Ga2O3 with an amorphous structure, O atom (bonded to 3 Ga; 3.45 Å from the defect) (the lower in coupling of 2 such) at an O vacancy holding one H (charge -1; as H on metal; the missing O was bonded to 4 Ga; nearest metals Ga at 1.2 Å, Ga at 1.5 Å, Ga at 3.2 Å, Ga at 3.4 Å and Ga at 3.4 Å)
functional: HSE06 on r²SCAN geometries
remark: such values missed their lab check; a learned potential made the glass; metals trap two of the electrons, and in HSE06 such forms are almost never as stable as charge +1
oxygen-17 quadrupolar coupling C_Q: 4.47 MHz

an isolated pair of neutral P and Mo atoms, lowest electronic state found
functional: scalar-relativistic r²SCAN
excitation energy from the lowest to the next electron configuration found at 0.2 Å: 0.26 eV
excitation energy from the lowest to the next electron configuration found at 0.25 Å: 0.44 eV
excitation energy from the lowest to the next electron configuration found at 0.3 Å: 0.52 eV
excitation energy from the lowest to the next electron configuration found at 0.35 Å: 0.49 eV
excitation energy from the lowest to the next electron configuration found at 0.4 Å: 0.81 eV
excitation energy from the lowest to the next electron configuration found at 0.6 Å: 0.67 eV